Calculated properties

With PBEsol, we obtain for BaCaAl4Ga4 in No. 65 (remark: doubtful: it includes the strain energy of another functional's geometry) an enthalpy of mixing ΔH_mix from the Cmmm end members BaCaAl8 and BaCaGa8 of -56.58 meV per atom.